Simulation summary

vdW-DF gives Li2IrCl6 in #148 a calculated band-gap energy of 0.00 eV.
DFT-r2SCAN predicts that the (010) surface of Pb3CdSSe3 in #8 (4.2 Å thick film) has an ionization potential (IP) of 5.09 eV.